First-principles data

r²SCAN predicts that YIrZn [P-62m] (remark: the crystal is unstable) has an exothermicity of the reaction with Mg(s) of 0.22 eV per Mg atom.
r²SCAN predicts that NaPaN2 [R-3m] has an exothermicity of the reaction with Mg(s) of 0.58 eV per Mg atom and a weight gain in the first step of magnesium uptake of 5.2 %.
r²SCAN gives MgB2C2 [Cmce] an exothermicity of the reaction with Mg(s) of 0.00 eV per Mg atom and a weight gain in the first step of magnesium uptake of 0.0 %.
r²SCAN predicts that Hf6CoSb2 [P-62m] has an exothermicity of the reaction with Mg(s) of 0.00 eV per Mg atom and a weight gain in the first step of magnesium uptake of 0.0 %.
vdW-DF-cx predicts that MgNb2N2 [P-3m1] (remark: the crystal is unstable) has an exothermicity of the reaction with Mg(s) of 0.01 eV per Mg atom.
r²SCAN predicts that SrThN2 [R-3m] has an exothermicity of the reaction with Mg(s) of 0.03 eV per Mg atom and a weight gain in the first step of magnesium uptake of 33.8 %.
r²SCAN gives Th6In2O [Fm-3m] (remark: the crystal is unstable) an exothermicity of the reaction with Mg(s) of 4.18 eV per Mg atom.
r²SCAN gives Zr4Zn2O [C2/m] (remark: the crystal is unstable) an exothermicity of the reaction with Mg(s) of 0.58 eV per Mg atom.